DFT results

monoclinic sodium gold fluoride (Na2AuF8) [C2/m, #12] | r²SCAN shifted to the HSE06 gap | refractive index along the b axis at 589 nm 1.60 | real part of the refractive index at 589 nm with the electric field 26° off the a axis 1.63 | 589 nm refractive index for polarization 48° off the c-axis 1.80
GdTa3O9 [P-1] | r²SCAN shifted to the HSE06 gap | principal refractive index at 589 nm approximately along b* 2.15 | 589 nm refractive index for polarization 10° off the c-axis 2.16 | real part of the refractive index at 589 nm with the electric field 6° off the a axis 2.17
monoclinic GeNiO6Tl2 [C2/m, #12] | r²SCAN+U shifted to the HSE06 gap | refractive index at 589 nm nearly normal to the bc plane 2.50 | refractive index along the b axis at 589 nm 2.60 | 589 nm refractive index for polarization 10° off the c-axis 2.64
monoclinic AsKMgSe3 [P2_1/m, #11] | r²SCAN+rVV10 shifted to the HSE06 gap | 589 nm refractive index for polarization 4° off the c-axis 2.67 | refractive index at 589 nm nearly normal to the bc plane 3.55 | refractive index along the b axis at 589 nm 4.15
monoclinic cesium beryllium sulfide (Cs2Be2S3) [C2/c, #15] | r²SCAN+rVV10 shifted to the HSE06 gap | 589 nm refractive index for polarization 8° off the c-axis 1.87 | refractive index along the b axis at 589 nm 1.93 | refractive index at 589 nm nearly normal to the bc plane 1.97
Co2Br3Cl [Pmm2] | r²SCAN+U+rVV10 shifted to the HSE06 gap | n (E ∥ a, λ = 589 nm) 1.91 | refractive index along the b axis at 589 nm 1.95 | index of refraction for c-polarized light (589 nm) 1.90
rhombohedral cobalt iridium antimonide (Co3IrSb12) [R-3, #148] | r²SCAN shifted to the HSE06 gap | ordinary refractive index at 589 nm 5.72 | index of refraction for c-polarized light (589 nm) 5.87
Rb3AlBi2 [Ibam] | r²SCAN shifted to the HSE06 gap + spin-orbit coupling | n (E ∥ a, λ = 589 nm) 2.88 | refractive index along the b axis at 589 nm 2.84 | index of refraction for c-polarized light (589 nm) 3.49